Relaxed structures from a DFT study of an O vacancy near the interface of Al2SiO5 on GaN(0001)

They can include metastable forms and reference structures, such as a clean host or a free molecule. Learned potentials proposed many of the starting structures, and made any amorphous part.

A periodic cell (Al30Ga75H4N75O75Si15), relaxed in HSE06:
274
Lattice="11.4785 0 0 -0.4415 11.47 0 0.5053 -0.5656 23.5528" pbc="T T T"
N 3.565 0.944 0.042
N 0.979 10.155 0.043
N 0.441 1.684 0.071
N 2.668 3.984 0.084
N 8.041 5.57 0.102
N 10.273 7.861 0.076
N 7.223 8.628 0.084
N 9.362 10.885 0.092
Ga 8.435 0.732 0.517
Ga 5.361 1.506 0.511
Ga 3.615 7.56 0.502
Ga 10.653 3.03 0.634
Ga 7.538 3.747 0.557
Ga 4.477 4.533 0.586
Ga 1.391 5.322 0.609
Ga 9.853 6.018 0.611
Ga 6.668 6.846 0.636
Ga 5.822 9.853 0.564
Ga 2.803 10.57 0.585
Ga 2.22 2.213 0.69
Ga 0.58 8.345 0.651
Ga 8.928 9.094 0.741
Ga -0.349 11.395 0.721
N 8.45 0.695 2.495
N 5.377 1.455 2.49
N 7.572 3.746 2.524
N 3.596 7.572 2.519
N 5.825 9.891 2.535
N 2.271 2.203 2.616
N 10.662 2.991 2.587
N 4.487 4.506 2.556
N 1.403 5.305 2.572
N 9.804 6.048 2.571
N 6.7 6.819 2.592
N 0.544 8.342 2.588
N 2.738 10.628 2.554
N -0.366 11.388 2.639
N 8.931 9.109 2.655
Ga 6.693 0.194 3.176
Ga 3.622 0.933 3.195
Ga 0.504 1.714 3.243
Ga 8.887 2.476 3.178
Ga 5.809 3.237 3.17
Ga 2.725 4.009 3.189
Ga 11.122 4.776 3.208
Ga 8.024 5.533 3.181
Ga 4.92 6.299 3.164
Ga 1.867 7.069 3.22
Ga 10.258 7.821 3.231
Ga 7.134 8.603 3.205
Ga 4.058 9.346 3.17
Ga 0.986 10.123 3.231
Ga 9.331 10.908 3.232
N 6.701 0.185 5.139
N 8.902 2.465 5.139
N 5.814 3.231 5.132
N 8.028 5.524 5.141
N 4.926 6.29 5.126
N 4.053 9.352 5.139
N 3.614 0.935 5.158
N 0.517 1.701 5.192
N 2.723 3.992 5.152
N 11.121 4.761 5.159
N 1.85 7.062 5.17
N 10.249 7.828 5.179
N 7.137 8.596 5.16
N 0.968 10.124 5.182
N 9.342 10.897 5.179
Ga 11.554 -0.085 5.822
Ga 8.459 0.693 5.803
Ga 5.375 1.455 5.784
Ga 2.291 2.212 5.803
Ga 10.665 2.979 5.786
Ga 7.578 3.741 5.771
Ga 4.49 4.512 5.769
Ga 1.41 5.272 5.786
Ga 9.795 6.037 5.775
Ga 6.688 6.798 5.759
Ga 3.625 7.566 5.783
Ga 0.538 8.341 5.816
Ga 8.907 9.101 5.789
Ga 5.81 9.868 5.784
Ga 2.737 10.62 5.809
N 5.371 1.453 7.74
N 10.672 2.971 7.74
N 7.582 3.732 7.73
N 4.485 4.504 7.726
N 1.412 5.265 7.736
N 9.803 6.033 7.722
N 6.684 6.788 7.711
N 3.628 7.551 7.727
N 8.913 9.092 7.744
N 5.807 9.864 7.741
N 11.545 -0.095 7.788
N 8.468 0.685 7.762
N 2.286 2.198 7.775
N 0.549 8.349 7.771
N 2.729 10.61 7.776
Ga 8.025 5.533 8.321
Ga 7.136 8.568 8.343
Ga 6.693 0.178 8.366
Ga 3.622 0.917 8.399
Ga 0.505 1.695 8.387
Ga 8.914 2.474 8.382
Ga 5.805 3.244 8.364
Ga 2.732 3.998 8.383
Ga 11.127 4.755 8.351
Ga 4.928 6.276 8.398
Ga 1.874 7.047 8.371
Ga 10.254 7.819 8.353
Ga 4.049 9.313 8.404
Ga 0.967 10.133 8.447
Ga 9.33 10.864 8.418
N 6.687 0.188 10.32
N 5.802 3.255 10.315
N 11.135 4.747 10.303
N 8.041 5.547 10.258
N 1.883 7.034 10.302
N 10.287 7.806 10.292
N 7.126 8.551 10.272
N 3.627 0.905 10.372
N 0.489 1.689 10.355
N 8.926 2.488 10.353
N 2.72 3.992 10.354
N 4.924 6.248 10.359
N 4.049 9.272 10.35
N 9.292 10.854 10.403
N 0.951 10.162 10.456
Ga 5.388 1.464 10.937
Ga 2.276 2.193 10.883
Ga 7.577 3.793 10.879
Ga 1.403 5.285 10.938
Ga 9.807 6.037 10.854
Ga 6.69 6.783 10.918
Ga 0.568 8.309 10.909
Ga 5.818 9.839 10.882
Ga 11.473 -0.067 11.033
Ga 8.427 0.711 10.959
Ga 10.687 2.999 10.984
Ga 4.478 4.497 11.036
Ga 8.884 9.008 10.981
Ga 3.615 7.503 11.111
Ga 2.787 10.569 11.056
H 8.945 8.639 12.466
O 2.246 2.05 12.744
O 7.544 3.853 12.735
O 9.757 5.688 12.702
O 6.787 6.482 12.734
O 1.01 8.158 12.692
O 5.979 9.873 12.671
O 8.286 1.043 12.842
O 5.474 1.78 12.805
O 1.142 5.424 12.833
O 3.264 10.339 12.808
O 11.075 0.387 12.89
O 11.088 3.149 12.891
O 4.174 4.142 12.896
O 3.575 7.023 12.895
Al 0.623 1.773 13.527
Al 7.107 2.278 13.462
Al 11.093 4.829 13.502
Al 8.158 5.474 13.526
Al 3.868 2.138 13.603
Al 2.156 6.565 13.761
Al 9.517 0.213 13.869
O 8.177 10.092 14.024
Si 0.59 8.753 14.125
Si 6.521 10.073 14.117
Si 2.865 10.676 14.311
Si 4.274 4.712 14.429
Al 6.299 7.096 14.372
O 10.522 8.739 14.351
O 1.312 10.148 14.442
O 3.538 0.752 14.601
O 8.07 7.084 14.649
Al 8.902 8.614 14.839
O 8.798 4.574 14.897
O 5.48 5.643 14.868
O 1.224 7.489 15.014
O 5.993 8.738 15.024
O 7.171 2.44 15.132
O 4.159 3.174 15.086
O 2.873 5.332 15.072
O 6.467 -0.299 15.166
O 0.877 1.728 15.174
O 11.22 5.279 15.271
O 9.708 0.803 15.43
O 3.578 10.018 15.691
Si 9.792 4.842 16.071
Al 0.178 6.813 16.408
O 8.824 9.257 16.397
Al 5.372 10.088 16.389
Si 6.709 2.536 16.643
Al 1.439 1.321 16.704
Al 4.317 2.361 16.743
Al 2.575 4.76 16.873
Al 9.473 1.162 17.038
O 10.046 3.527 16.982
O 9.783 6.223 16.982
O 1.026 10.937 16.977
O 3.155 1.133 17.242
O 1.534 3.307 17.165
O 11.397 8.35 17.193
Al 2.86 10.741 17.242
O 6.834 4.02 17.311
O 1.54 6.135 17.374
O 7.802 1.605 17.564
O 4.026 3.963 17.626
O 4.043 6.901 17.668
O 6.695 9.829 17.737
O 6.793 6.894 17.82
Si 8.33 9.6 17.836
Al 11.484 3.246 17.936
Si 0.591 9.61 17.868
O 4.484 10.662 17.911
O 11.238 1.432 17.968
O 2.177 9.145 18.11
O 9.415 -0.333 18.235
Al 8.504 6.741 18.266
Al 2.492 7.367 18.366
Al 5.609 4.17 18.551
Si 5.384 7.004 18.583
O 8.713 8.408 18.835
O 11.335 10.224 19.138
Al 5.582 10.111 19.189
Al 10.804 0.141 19.264
O 8.812 5.366 19.341
Al 7.48 1.748 19.377
O 11.263 4.132 19.409
O 5.084 8.381 19.436
O 5.385 5.638 19.54
O 9.081 2.601 19.581
O 6.13 2.833 19.617
Si 9.662 4.137 19.816
O 7.129 0.044 19.881
O 2.088 6.972 19.97
O 10.653 0.903 20.91
O 5.306 10.141 21.093
O 1.717 -0.347 21.318
O 1.38 2.584 21.31
O 2.305 4.746 21.281
O 9.371 7.322 21.349
O 7.989 9.866 21.347
O 7.552 1.881 21.356
O 4.554 2.581 21.424
O 10 3.852 21.425
Si 2.397 6.383 21.439
O 6.362 7.491 21.4
O 2.897 9.05 21.355
Al 9.36 2.133 21.542
Si 6.171 2.917 21.527
Al 0.418 4.258 21.518
O 6.641 4.455 21.495
Al 5.647 5.886 21.523
O 0.294 6.073 21.459
O 4.036 6.705 21.488
Al 4.608 8.481 21.46
O 0.204 8.683 21.462
Si 6.733 10.854 21.486
Al 0.798 1.012 21.775
Al 3.009 3.226 21.793
Al 7.917 8.156 21.75
Si 1.501 9.614 21.819
Si 10.865 7.346 21.875
H 4.029 0.387 22.577
H 8.517 5.009 22.637
H 9.871 10.241 22.628
N 7.164 -0.325 23.273
N 2.299 6.542 23.348
N 9.422 1.935 23.437
N 6.278 2.703 23.429
N 11.668 4.192 23.497
N 5.453 5.728 23.535
N 4.614 8.764 23.474

A periodic cell (Al60Ga150H8N150O151Si30, charge +2), relaxed in HSE06:
549
Lattice="11.037 11.47 0 -11.92 11.47 0 0.5053 -0.5656 23.5528" pbc="T T T"
N -1.2 7.872 0.041
N -4.248 8.688 0.038
N 1.013 10.159 0.027
N 3.162 12.418 0.028
N 0.039 13.151 0.038
N 0.459 1.696 0.083
N 2.694 3.982 0.087
N -3.406 5.59 0.068
N 7.262 8.625 0.079
N -10.479 10.157 0.051
N -2.091 10.902 0.077
N 9.389 10.89 0.104
N -8.345 12.425 0.059
N 2.272 15.466 0.075
N -3.839 17.029 0.088
N -1.622 19.323 0.067
Ga 3.673 7.542 0.519
Ga -7.838 7.596 0.504
Ga -3.491 12.195 0.505
Ga 8.028 12.208 0.543
Ga -6.538 12.953 0.54
Ga 4.952 13.007 0.496
Ga -4.36 15.208 0.535
Ga -3.907 3.776 0.565
Ga 1.42 5.321 0.621
Ga -1.609 6.047 0.606
Ga -4.773 6.893 0.601
Ga 0.585 8.356 0.624
Ga 5.865 9.847 0.579
Ga -5.639 9.91 0.558
Ga -8.668 10.591 0.608
Ga 2.841 10.567 0.575
Ga -1.243 14.483 0.611
Ga -7.407 15.984 0.579
Ga 4.079 16.038 0.562
Ga 0.985 16.791 0.61
Ga -2.032 17.481 0.608
Ga -5.204 18.311 0.637
Ga -0.789 3.034 0.678
Ga -2.535 9.111 0.711
Ga -11.803 11.402 0.728
Ga -0.32 11.399 0.703
Ga -9.681 13.686 0.703
Ga 1.813 13.691 0.675
Ga 0.156 19.819 0.651
Ga -2.957 20.563 0.744
N -3.88 3.762 2.526
N -7.865 7.585 2.515
N 3.627 7.568 2.521
N -5.638 9.899 2.539
N 5.856 9.895 2.543
N 2.769 10.63 2.544
N -3.449 12.169 2.491
N 8.034 12.173 2.512
N -6.53 12.929 2.513
N 4.962 12.94 2.48
N -4.326 15.216 2.509
N 4.075 15.993 2.538
N -0.791 2.999 2.616
N 1.427 5.311 2.576
N -1.653 6.059 2.567
N -4.751 6.837 2.565
N 0.568 8.346 2.567
N -2.526 9.117 2.632
N -8.727 10.635 2.572
N -11.824 11.393 2.648
N -0.337 11.393 2.624
N -9.633 13.679 2.629
N 1.856 13.681 2.603
N -1.233 14.459 2.57
N -7.407 15.975 2.552
N 0.987 16.78 2.569
N -2.09 17.516 2.57
N -5.191 18.29 2.594
N 0.122 19.813 2.589
N -2.963 20.579 2.659
Ga -6.531 6.315 3.148
Ga -2.572 2.487 3.188
Ga 2.749 4.014 3.191
Ga -0.337 4.791 3.215
Ga -3.434 5.552 3.175
Ga 4.951 6.296 3.167
Ga 1.889 7.079 3.215
Ga -1.198 7.835 3.218
Ga -4.321 8.616 3.192
Ga 7.163 8.604 3.213
Ga 4.085 9.35 3.168
Ga -7.399 9.354 3.173
Ga -10.479 10.123 3.239
Ga 1.013 10.127 3.217
Ga -2.121 10.913 3.215
Ga 9.354 10.907 3.241
Ga -5.204 11.668 3.177
Ga 6.272 11.674 3.179
Ga -8.282 12.409 3.208
Ga 3.207 12.409 3.184
Ga 0.09 13.186 3.232
Ga -3.007 13.946 3.166
Ga -6.086 14.709 3.169
Ga 5.39 14.722 3.163
Ga 2.315 15.487 3.179
Ga -0.772 16.242 3.202
Ga -3.868 16.999 3.177
Ga 1.447 18.544 3.221
Ga -1.639 19.288 3.236
Ga 0.524 1.714 3.259
N -2.561 2.471 5.148
N -3.431 5.533 5.138
N -6.533 6.299 5.116
N 4.949 6.293 5.132
N -7.411 9.353 5.143
N 4.075 9.357 5.139
N -5.197 11.658 5.143
N 6.277 11.66 5.143
N -2.994 13.938 5.132
N -6.083 14.705 5.132
N 5.391 14.71 5.128
N 2.304 15.468 5.147
N -3.869 16.995 5.144
N 0.53 1.7 5.208
N 2.742 3.998 5.155
N -0.338 4.769 5.166
N 1.873 7.071 5.169
N -1.204 7.836 5.171
N -4.318 8.6 5.153
N 7.158 8.598 5.172
N -10.5 10.12 5.192
N 0.995 10.128 5.173
N -2.109 10.899 5.168
N 9.36 10.894 5.19
N -8.292 12.407 5.171
N 3.194 12.408 5.151
N 0.1 13.173 5.187
N -0.776 16.232 5.16
N 1.425 18.535 5.175
N -1.654 19.297 5.189
Ga 0.089 -0.088 5.831
Ga 2.304 2.218 5.799
Ga -0.798 2.987 5.787
Ga -3.884 3.75 5.768
Ga 4.511 4.513 5.762
Ga 1.43 5.283 5.782
Ga -1.665 6.049 5.772
Ga -4.774 6.805 5.75
Ga 6.711 6.799 5.762
Ga -7.838 7.566 5.782
Ga 3.646 7.575 5.783
Ga 0.56 8.35 5.813
Ga -2.548 9.105 5.777
Ga 8.927 9.098 5.802
Ga -5.651 9.868 5.772
Ga 5.828 9.874 5.789
Ga -8.73 10.617 5.805
Ga 2.76 10.625 5.808
Ga -0.339 11.385 5.813
Ga -3.434 12.164 5.788
Ga 8.036 12.165 5.802
Ga -6.524 12.928 5.775
Ga 4.95 12.933 5.78
Ga 1.874 13.686 5.795
Ga -1.23 14.45 5.78
Ga -4.318 15.21 5.762
Ga 4.069 15.992 5.763
Ga 0.991 16.745 5.787
Ga -2.102 17.506 5.781
Ga 0.11 19.807 5.826
N -0.795 2.978 7.748
N -3.882 3.739 7.732
N 4.502 4.501 7.723
N 1.429 5.277 7.737
N -1.658 6.044 7.726
N -4.784 6.789 7.706
N 6.704 6.786 7.723
N -7.845 7.551 7.735
N 3.647 7.565 7.735
N -2.543 9.092 7.738
N -5.66 9.86 7.732
N -6.533 12.925 7.736
N 4.942 12.932 7.737
N -1.226 14.442 7.744
N -4.318 15.198 7.726
N 4.058 15.985 7.726
N 0.988 16.742 7.748
N -2.097 17.503 7.74
N 2.29 2.204 7.776
N 0.571 8.358 7.775
N 8.928 9.086 7.766
N 5.822 9.872 7.752
N -8.748 10.605 7.775
N 2.752 10.616 7.784
N -0.349 11.371 7.79
N 11.112 11.369 7.807
N -3.428 12.153 7.753
N 8.047 12.156 7.762
N 1.867 13.673 7.774
N 0.112 19.813 7.79
Ga -0.336 4.765 8.342
Ga -3.438 5.541 8.313
Ga -4.322 8.567 8.321
Ga 7.144 8.575 8.349
Ga -5.205 11.643 8.333
Ga -3.876 16.993 8.316
Ga 0.508 1.693 8.378
Ga -2.558 2.473 8.377
Ga 2.746 4.005 8.366
Ga -6.538 6.283 8.399
Ga 4.938 6.276 8.378
Ga 1.892 7.059 8.371
Ga -1.199 7.828 8.355
Ga -7.421 9.315 8.391
Ga 4.067 9.326 8.426
Ga -2.125 10.861 8.406
Ga 9.334 10.862 8.429
Ga 6.268 11.665 8.362
Ga -8.291 12.386 8.359
Ga 3.2 12.392 8.407
Ga 0.089 13.162 8.376
Ga -2.986 13.939 8.368
Ga -6.093 14.716 8.351
Ga 5.374 14.72 8.359
Ga 2.31 15.471 8.38
Ga -0.771 16.224 8.356
Ga 1.442 18.524 8.391
Ga -1.655 19.286 8.385
Ga -10.506 10.121 8.454
Ga 0.997 10.136 8.46
N -4.333 8.549 10.248
N 2.732 3.991 10.344
N -0.325 4.754 10.304
N -3.421 5.556 10.255
N 4.927 6.234 10.34
N 1.906 7.04 10.309
N -1.157 7.814 10.307
N 7.122 8.55 10.289
N -7.431 9.284 10.345
N -5.216 11.648 10.289
N 6.266 11.69 10.304
N -8.296 12.375 10.328
N 0.072 13.148 10.347
N -6.094 14.717 10.319
N 5.365 14.735 10.314
N -0.762 16.212 10.326
N -3.864 16.987 10.265
N 1.443 18.52 10.338
N -1.63 19.263 10.349
N 0.484 1.679 10.367
N -2.549 2.484 10.355
N -6.548 6.264 10.373
N 4.067 9.286 10.393
N -2.17 10.847 10.401
N 9.29 10.84 10.429
N 3.201 12.381 10.388
N -2.977 13.946 10.351
N 2.296 15.468 10.359
N -10.528 10.143 10.484
N 0.989 10.162 10.491
Ga 2.282 2.19 10.825
Ga -1.657 6.046 10.845
Ga -5.646 9.83 10.832
Ga -0.796 3.009 10.947
Ga -3.895 3.799 10.855
Ga 1.425 5.292 10.925
Ga -4.774 6.793 10.912
Ga 6.691 6.768 10.861
Ga 0.605 8.313 10.936
Ga 5.838 9.871 10.904
Ga -3.483 12.169 10.931
Ga -6.532 12.911 10.859
Ga 4.958 12.943 10.949
Ga 1.851 13.667 10.887
Ga -4.32 15.233 10.889
Ga 0.992 16.76 10.945
Ga -2.108 17.48 10.86
Ga 4.489 4.487 11.014
Ga -2.581 9.002 10.972
Ga 8.873 8.997 11.013
Ga -8.69 10.584 11.021
Ga -0.427 11.393 11.021
Ga 11.029 11.383 11.024
Ga 7.994 12.177 10.994
Ga -1.209 14.446 10.957
Ga 4.051 15.978 11.035
Ga 0.131 19.771 10.98
Ga -7.85 7.521 11.124
Ga 3.643 7.501 11.105
Ga 2.824 10.589 11.126
H -2.575 8.598 12.453
H -3.054 20.093 12.508
O -5.545 9.804 12.624
O 6.074 10.249 12.633
O 2.249 2.02 12.7
O -3.933 3.863 12.712
O -1.705 5.692 12.703
O -4.669 6.505 12.735
O 1.113 8.17 12.737
O -6.49 13.16 12.736
O -2.202 17.02 12.732
O -5.153 17.837 12.661
O 1.181 5.447 12.829
O -8.273 10.499 12.808
O -3.675 12.494 12.829
O 5.03 13.307 12.822
O 1.801 13.57 12.758
O -4.33 15.236 12.802
O 0.5 19.622 12.826
O -0.394 0.356 12.929
O -0.375 3.159 12.884
O 4.178 4.053 12.89
O 3.626 7.007 12.89
O 3.343 10.48 12.899
O -0.84 11.849 12.877
O 7.943 12.559 12.898
O -0.815 14.58 12.871
O 3.726 15.666 12.918
O 0.727 16.928 12.857
O 3.085 18.597 12.923
Al 0.619 1.772 13.402
Al -4.91 13.649 13.443
Al 6.685 13.756 13.427
Al -0.771 16.25 13.43
Al -3.825 16.878 13.441
Al -0.346 4.85 13.46
Al -3.319 5.483 13.495
Al 0.193 13.221 13.523
Al -8.031 13.638 13.505
Al 3.432 13.73 13.62
Al 2.158 6.653 13.744
Al -2.406 11.685 13.824
Al 1.656 18.157 13.796
Al 9.094 11.639 13.94
Si -4.982 10.08 14.047
O -3.329 10.119 13.974
Si 0.62 8.808 14.145
Si 6.495 10.048 14.128
O 8.18 10.107 14.123
O -0.935 8.921 14.243
Si -0.002 20.24 14.242
Al 6.256 6.927 14.288
Si -8.697 10.714 14.307
Si 4.174 4.655 14.429
Al -5.131 7.134 14.375
Si 2.907 10.816 14.399
Si 3.822 16.281 14.44
O -1.551 20.184 14.43
O -10.258 10.194 14.456
O 1.387 10.183 14.461
O -3.36 7.137 14.64
O -3.842 18.271 14.649
O 6.132 8.575 14.67
O -8.491 12.3 14.659
O 3.015 12.388 14.666
O 5.495 5.45 14.822
Al -2.535 8.675 14.781
O -2.786 4.556 14.883
O -5.967 5.694 14.869
Al 8.712 8.496 14.875
O 1.142 7.501 15.047
O -5.486 8.774 15.005
O -5.523 11.215 15.034
O 0.965 1.62 15.096
O 2.896 5.466 15.071
O 6.797 13.797 15.108
O -5.321 13.948 15.073
O -8.131 14.61 15.068
O 3.666 14.762 15.137
O 2.48 17 15.097
O -0.289 5.203 15.244
O 6.038 11.142 15.183
O 0.332 13.125 15.2
O -0.91 16.603 15.166
O 0.605 18.983 15.165
O -2.288 12.395 15.348
O -3.483 15.652 15.486
O -7.958 10.001 15.621
O 9.614 12.12 15.582
Al 2.564 2.001 15.925
O 3.587 10.297 15.861
Si -1.727 4.734 16.007
Si -2.117 16.171 16.179
Al 0.401 0.396 16.271
O -2.555 9.387 16.322
Al -6.123 10.152 16.298
Si -4.623 14.655 16.29
Al 0.164 6.684 16.433
O 8.586 9.027 16.484
Al 0.718 12.296 16.599
Si 6.241 13.892 16.571
Al -0.386 18.231 16.572
O -0.536 21.672 16.648
O -1.4 3.283 16.73
Al 5.19 11.095 16.682
O 1.671 3.361 16.809
O 4.863 13.005 16.805
Al 3.212 13.904 16.775
Al 2.729 4.868 16.934
O 0.829 10.578 16.909
O -1.753 6.058 16.967
O -9.647 12.022 16.981
Al -2.311 12.782 16.974
O -1.638 14.867 17.01
O 1.41 14.933 17.026
Al 2.39 16.53 16.966
O -2.159 17.599 16.975
Al 8.999 12.836 17.106
Al -8.677 10.576 17.215
O 6.22 15.349 17.201
O -0.235 8.11 17.333
O 2.314 12.452 17.342
O -3.957 13.461 17.308
O -5.388 15.561 17.298
O 1.539 6.108 17.407
Al 2.697 10.616 17.429
O 1.026 17.567 17.41
O 7.273 12.985 17.517
Al 0.173 3.103 17.646
O -4.811 9.879 17.582
O -4.769 6.797 17.745
O 4.013 6.816 17.737
Si -3.178 9.657 17.729
O 3.639 15.424 17.722
O 3.42 18.193 17.702
O -0.256 1.32 17.834
O 6.797 6.875 17.836
O 6.553 10.112 17.794
O -7.051 10.729 17.811
O 3.874 4.031 17.892
Si 8.151 9.651 17.865
O -0.557 12.823 17.902
Al -0.082 14.678 17.858
O -0.642 19.381 17.867
O -9.504 9.171 17.968
Si 0.435 9.38 17.956
Si -0.169 20.884 17.98
O -2.541 11.242 18.15
Al -3.029 6.68 18.23
O 2.054 9.025 18.219
O 4.251 10.807 18.243
O 8.925 11.139 18.23
Al -3.425 18.258 18.331
Al 1.856 18.851 18.401
Si -6.17 6.977 18.532
Al 2.473 7.275 18.462
Si 5.393 6.956 18.608
Al -6.505 15.551 18.628
Al 5.187 15.632 18.582
O -2.882 8.407 18.694
O 8.527 8.485 18.925
O -0.186 4.063 19.022
Al -5.907 10.162 19.094
Al -4.439 13.231 19.097
O -6.451 8.425 19.232
O -0.289 10.114 19.162
O -0.554 21.762 19.244
O -2.307 2.512 19.256
O -2.654 5.269 19.274
Al 5.487 10.102 19.277
Al -1.158 11.569 19.257
Al 10.291 11.607 19.275
O -0.563 15.469 19.335
O -3.006 16.77 19.268
O 5.08 8.344 19.447
Al 7.096 13.223 19.407
O 4.935 17.131 19.543
Si -1.707 4.033 19.599
O 5.454 5.604 19.597
O -4.832 11.57 19.585
O -2.882 14.01 19.614
O -5.743 14.247 19.619
O 5.78 14.347 19.625
Si -2.16 15.531 19.759
O 6.678 11.579 20.014
O 1.627 18.515 20.034
O 2.076 6.928 20.075
O -0.825 0.905 20.918
O -1.208 12.366 20.871
O -6.118 10.264 20.999
O 5.364 10.074 21.143
O -1.345 3.727 21.213
O 1.377 2.605 21.319
O -2.136 7.539 21.292
O -5.134 7.65 21.335
O -8.533 9.156 21.329
O -3.479 10.106 21.266
O 1.312 11.082 21.266
O 7.265 13.548 21.308
O 1.019 14.053 21.298
O 1.922 16.243 21.271
O -2.508 18.784 21.313
O 2.285 4.763 21.359
O 0.041 5.98 21.379
O 6.435 7.446 21.393
O 0.285 8.62 21.443
O 2.962 9.008 21.376
O 8.053 9.869 21.384
O -10.194 11.143 21.351
Si -4.731 11.143 21.39
O -4.419 12.998 21.403
O -7.372 14.057 21.386
O 4.194 14.126 21.402
O -1.842 15.245 21.367
O -0.164 17.494 21.443
O -4.808 4.564 21.486
Al 5.761 5.818 21.506
Al -5.798 5.996 21.511
Si 2.53 6.378 21.506
O 4.136 6.657 21.508
Al 4.677 8.429 21.491
Al -6.841 8.607 21.504
Si 6.776 10.819 21.528
Al -2.537 13.527 21.506
Si -5.748 14.297 21.512
Si 5.812 14.483 21.507
Al 0.027 15.705 21.541
O -5.181 15.81 21.488
Si 2.012 17.875 21.464
O 3.625 18.27 21.475
O -0.18 20.127 21.469
Al -2.03 2.123 21.622
Al 0.425 4.273 21.609
Al 7.97 8.153 21.738
Al -3.584 8.373 21.701
Al 0.429 12.468 21.736
Al 0.809 1.027 21.781
Al 3.008 3.224 21.798
Si -0.653 7.346 21.823
Si -9.952 9.633 21.827
Si 1.551 9.58 21.804
Al 2.637 14.723 21.781
Si -1.02 18.793 21.862
H -2.948 5.029 22.602
H 9.888 10.249 22.64
H -1.58 10.272 22.612
H -7.882 11.854 22.594
H 3.627 11.858 22.562
H -3.356 16.472 22.623
N 2.328 6.547 23.347
N -4.762 11.142 23.299
N 6.761 11.167 23.283
N 1.884 18.021 23.342
N -2.482 13.396 23.402
N -5.623 14.136 23.404
N 5.889 14.206 23.403
N -2.013 1.952 23.483
N 0.2 4.198 23.53
N 5.511 5.7 23.524
N -5.997 5.78 23.515
N 4.661 8.744 23.49
N -6.853 8.807 23.481
N -0.215 15.651 23.498
